Cs2HgF6 (Fm-3m) / LDA (VWN) / density of states within about 0.2 eV of the Fermi energy: 1.100 states/eV per atom